We ran r2SCAN on r2SCAN+rVV10 geometries on a surface O atom (bonded to H and Si, and to Hf of the adsorbate; donating an H bond to O; 0.1 Å above the adsorbate-free surface's top heavy atom) beside the adsorbed product of the step O-H* + HfCl4 → O-HfCl3* + HCl on α-quartz SiO<sub>2</sub>(0001) with a geminal silanol surface concentration of 9.7 × 10¹⁴ cm⁻² (surface concentration Γ = 0.70 nm⁻²) (remark: the product may have lower forms) and found that its Bader charge of O (ground state) is -1.50 e and its Bader charge of O (with the core hole, counting its charge) is -0.93 e. When an O atom (bonded to C) of intact adsorbed CO on non-crystalline Al<sub>2</sub>O<sub>3</sub> carrying 7.2 fluorine atoms per nm² of surface (surface concentration Γ = 0.90 nm⁻²) is calculated with r2SCAN on r2SCAN+rVV10 geometries (remark: one small patch, and a learned potential made the glass; the surface is metastable, as it has a lower form), the Bader charge of O (ground state) is -1.07 e. When an O atom (in C4H10O3P; bonded to P, and to Hf of the surface; one of 2 alike) of reacted BuPO3H2 (split into C4H10O3P (on Hf) and H (on O)) on hydroxyl-covered monoclinic HfO<sub>2</sub>(-111) with OH densities of 2.3 nm⁻² (terminal) and 2.3 nm⁻² (bridging) (surface concentration Γ = 0.76 nm⁻²) is calculated with r2SCAN on r2SCAN+rVV10 geometries (remark: other products may be lower), the Bader charge of O (ground state) is -1.49 e, the Bader charge of O (with the core hole, counting its charge) is -0.85 e, the adsorbate's gain of Bader electrons with the core hole (which overstates the charge transfer) is 0.19 and the range of the initial-state O 1s shifts over the like atoms (highest less lowest) is 0.23 eV.